Zr4RuCo (I422) by PET-OMat-S (machine-learned potential) => volume 19 Å³/atom
TlAgMnSnI6 (R3) by r2SCAN meta-GGA => volume 38 Å³/atom
Cu6Ge (R-3m), at 4 GPa by GFN1-xTB (tight binding) => volume 14 Å³/atom
In3Al2GaN5As (Cm), -0.5% axial strain in the [010] direction by r2SCAN meta-GGA => volume 15 Å³/atom